PBEsol run on Nb3Be2B2 [Immm] finished: compression modulus = 232 GPa
r2SCAN run on CoNi [R-3m] finished: compression modulus = 224 GPa
r2SCAN run on Y4AlN3 [P63/mmc] finished: compression modulus = 120 GPa
r²SCAN+rVV10 run on K2HgTe2 [Ibam] finished: compression modulus = 19 GPa